Simulation summary

gas-phase dissociative ionization e⁻ + ZnMe(OSiMe3) → ZnMe + OSiMe3⁺ (rearranged) + 2 e⁻ / B2GP-PLYP-D3(BJ)//ωB97X-D3(BJ) (remark: not checked against measurements) / thermodynamic threshold (T = 0 K) 10.59 eV